Computed values

Crystal, Symmetry, System, Theory, Remark, Work function [eV]
Pd2Al, Pnma, "(100)-oriented surface, 5.4 Å thick layer", DFT-r2SCAN, -, 4.38
Co4Pt3Ni, Immm, "(010)-oriented surface, 7.5 Å thick layer", DFT-HSE06, "doubtful: the cells may be in different spin or electronic states, so their differences needn't come from the stated change", 4.56
MgYPt2Si2, P-3m1, "(11-20)-oriented surface, 6.3 Å thick layer", DFT-HSE06, -, 4.26
NdNi2P2, I4/mmm, "(100)-oriented surface, 3.9 Å thick layer", DFT-r2SCAN, -, 3.49
Ti2VCN2, I4/mmm, "(001)-oriented surface, 12.7 Å thick layer", DFT-r2SCAN, -, 2.99
Pd8Ag, I4/mmm, "(110)-oriented surface, 11.7 Å thick layer", OFR2, -, 5.05
ZrAg4, Immm, "(001)-oriented surface, 21.8 Å thick layer", SCAN+rVV10, -, 3.58
Sr2P, Fd-3m, "(001)-oriented surface, 12.5 Å thick layer", DFT-PBEsol, -, 2.71
Ti2VFe, P4/mmm, "(110)-oriented surface, 8.3 Å thick layer", DFT-HSE06, -, 4.23
Zr3Ta2C5, -, "(100)-oriented film, ~14 Å thick ({211} of the parent cubic lattice), outermost Ta replaced by Mo", HISS, -, 4.78
Mg3Ir2PtIn3, P-62m, "(10-10)-oriented surface, 19.7 Å thick layer", DFT-PBEsol, -, 4.17
Mn4ZnGaC2, P-6m2, "(11-20)-oriented surface, 5.7 Å thick layer", BEEF-vdW, -, 4.39
Mg2Ir2Al, Immm, "(100)-oriented surface, 5.8 Å thick layer", DFT-r2SCAN, -, 4.58
WMoGe4, -, "(110)-oriented film, roughly 9 angstroms thick", DFT-PBEsol, -, 4.46
InGa2Sb3, C2221, "(110)-oriented surface, 12.0 Å thick layer", DFT-r2SCAN, -, 4.28
TaMo2Si6, C2/m, "(100) surface, 11.8 Å film", DFT (LDA), -, 5.03
Mg3PtAu2, P4/mmm, "(110)-oriented surface, 9.0 Å thick layer", DFT (LDA), -, 4.35
Ba2ZnIn, -, "(110)-oriented film, t ≈ 14 Å, outermost Ba atoms replaced with Sr", DFT-HSE06, -, 2.92
Sc3RuPt2, -, "(10-10)-oriented film, ~12 Å thick ({211} of the parent cubic lattice), outermost Pt replaced by Cu", r2SCAN-L, -, 3.39
La3Pt3P2, Cmcm, "(001)-oriented surface, 7.7 Å thick layer", DFT-HSE06, -, 3.81
Nb, -, "(001)-oriented film, t ≈ 14 Å, outermost Nb atoms replaced with Ti", DFT-HSE06, doubtful, 4.02
Pt2GeSi2, P21/m, "(010)-oriented surface, 5.4 Å thick layer", DFT-HSE06, -, 4.64
TaGa2Al, -, "(100)-oriented film, film thickness ca. 11 Å, Miller indices {110} in the underlying tetragonal lattice, Sn substitution at the outermost Al positions", N12, -, 4.18
Hf5Rh4Cu, P4/mmm, "(110)-oriented surface, 6.9 Å thick layer", HISS, -, 4.18